We ran PBEsol on Sc3TiNiPt (space group Pmma) (2/2 SL) and found that its mean nearest-neighbour (NN) distance of platinum for a coordination number of 13 is 2.949 Å.